With r2SCAN meta-GGA, we obtain for TiO₂ (titanium dioxide) (I4/mmm) a shear modulus of 62 GPa and a Young's modulus of 167 GPa. Measurements on TiO2 (rutile, P42/mnm) find a shear modulus of 108.1 GPa (isotropic polycrystalline average) and a Young's modulus of 283 GPa (ceramic).
Calculations on ZnGa₂GeP₄ (I4̄2m) with r2SCAN meta-GGA yield a shear modulus of 57 GPa and a Young's modulus of 140 GPa.
Calculations on MgPd2 (I4/mmm) with r2SCAN meta-GGA yield a shear modulus of 41 GPa and a Young's modulus of 110 GPa.
With r2SCAN meta-GGA, we obtain for cubic dititanium carbide a shear modulus of 81 GPa and a Young's modulus of 206 GPa.
Calculations on intermetallic LiHf₃Re₂ (P3̄m1) with DFT (PBEsol) yield a shear modulus of 71 GPa and a Young's modulus of 187 GPa.
With r2SCAN meta-GGA, we obtain for Ga₈As₇N (F4̄3m) a shear modulus of 47 GPa and a Young's modulus of 117 GPa.
Calculations on TaRu2Zn (Fm-3m) with r2SCAN meta-GGA yield a shear modulus of 96 GPa and a Young's modulus of 255 GPa.
With r2SCAN meta-GGA, we obtain for Ta₃WC₃ (tantalum tungsten carbide) (R3m) a shear modulus of 184 GPa and a Young's modulus of 461 GPa.